BiMgO₃ (R3̄, no. 148), (101̄0) in-plane biaxial strain of -2% by hybrid DFT (HSE06) → theoretical band gap 2.17 eV